DFT results

Crystal  Symmetry  Case  Functional  Remark  Enthalpy of formation [eV/atom]
Ag₂ZrSSe₂  Cmc2₁, No. 36  -  PET-OMAD-S (machine-learned potential)  -  -0.61
MgFe₂B₂  I4/mmm, No. 139  -  MACE-MPA-0 (machine-learned potential)  not the ground state  -0.16
LaRh₂Ga₂  P4/nmm, No. 129  -  PET-OMat-S (machine-learned potential)  -  -0.81
Zn₂CrSe₄  P4̄2m, No. 111  -  r2SCAN+rVV10  -  -0.52
Mn4FePtNi4  P4/m  -  GGA-PBEsol  -  0.01
Hf₃V₂In₃  Immm, No. 71  -  SOGGA  doubtful: it includes the strain energy of another functional's geometry  -0.03
Mg₂Ge₂P₃As  Amm2, No. 38  P1 site ordering, fraction of unlike pairs = 50%  PET-MAD-S 1.6 (machine-learned potential)  -  -0.28
Gd₃Si₂  P4/mbm, No. 127  -  PET-OMat-S (machine-learned potential)  -  -0.69
PtAu₄Cu₃  Pmmm, No. 47  -  rVV10  doubtful: it includes the strain energy of another functional's geometry  0.01
VWRu₂Ni₄Si₁₀  C2, No. 5  -  MACE-MPA-0 (machine-learned potential)  -  -0.29
V₂Au₃Zn  P4/mmm, No. 123  -  r²SCAN  -  -0.15
Ni6Au2SnPb11  Pm  -  r2SCAN+rVV10  -  0.04
MgZr3N  Pm-3m  -  AM05  -  -0.78
LaAg₅Te₄  C2/m, No. 12  -  HSE  doubtful: it includes the strain energy of another functional's geometry  -0.57
NaScBi₂O₆  R3, No. 146  -  r²SCAN  -  -1.93
SrNiCuSi  P6₃mc, No. 186  -  MACE-MPA-0 (machine-learned potential)  -  -0.41
Hf2S  P63/mmc  -  HSE  -  -1.17
Y2TeS  P63/mmc  -  BEEF-vdW  -  -1.72
Hf₂TaPtS₈  P3m1, No. 156  -  rVV10  -  -1.23
Mo3Mn2  P4/mmm  -  BEEF-vdW  doubtful: it includes the strain energy of another functional's geometry  0.15
SrAu3Ni2  P6/mmm  -  r²SCAN  -  -0.28
Ca₂HFBr₂  P4̄m2, No. 115  -  HSE  -  -2.32
Ba₂ZnSbBi  Cmc2₁, No. 36  -  WC  doubtful: it includes the strain energy of another functional's geometry  -0.83
Ru₄NiSi₅  C2/m, No. 12  -  r²SCAN  -  -0.50
MnMoSe₃Te  Pm, No. 6  -  HSE  doubtful: it includes the strain energy of another functional's geometry  -0.33
UPdSn  P6₃/mmc, No. 194  -  PET-OMat-S (machine-learned potential)  -  -0.40
Ca₂Ni₆GaC  R3̄m, No. 166  -  N12  doubtful: it includes the strain energy of another functional's geometry  -0.24
Cu4CdHgI8  Amm2  -  PET-OMat-S (machine-learned potential)  -  -0.40
SnPb₂STe₂  C2/m, No. 12  C2/m ordered phase  r²SCAN  -  -0.44
BaHSI  P6₃mc, No. 186  -  r²SCAN  -  -1.55
ScSbTe  P4/nmm, No. 129  -  HSE  -  -1.01
Li₃Cu₇  C2/m, No. 12  -  GGA-PBEsol  -  -0.01